According to PBEsol, CuGaSn (F-43m) has a bulk modulus of 80 GPa.